Computed values

L12 VRh₃(100) on top of half-Heusler VFeSb(100) / r²SCAN+rVV10 / closest atomic contact across the interface 2.38 Å / interface dipole Δ 1.26 eV
Fm-3m Au(110) on Pnma Sb2Se3(100) / r²SCAN+rVV10 / closest atomic contact across the interface 2.56 Å / interface dipole Δ 0.55 eV
rhombohedral PdCoO₂(0001) on top of hexagonal BeO(112̄0) / r²SCAN+rVV10 / closest atomic contact across the interface 2.11 Å / interface dipole Δ 0.44 eV
cubic ZrRu(110) on top of orthorhombic YF₃(111) / r²SCAN+rVV10 / closest atomic contact across the interface 2.14 Å / interface dipole Δ 0.62 eV
Fm-3m PrH2(111) on R-3c Al2O3(0001) / r²SCAN+rVV10 / closest atomic contact across the interface 1.67 Å / interface dipole Δ 0.66 eV
cubic ZrIr₃(100) on top of orthorhombic CaZrO₃(010) / r²SCAN+rVV10 / closest atomic contact across the interface 2.06 Å / interface dipole Δ 0.88 eV
orthorhombic Cu₂SnTe₃(101) on top of rhombohedral Sb₂TeSe₂(0001) / r²SCAN+rVV10 / closest atomic contact across the interface 3.19 Å
P42/mnm MoO2(100) on Amm2 BaTiO3(100) / r²SCAN+rVV10 / closest atomic contact across the interface 2.82 Å / interface dipole Δ 2.95 eV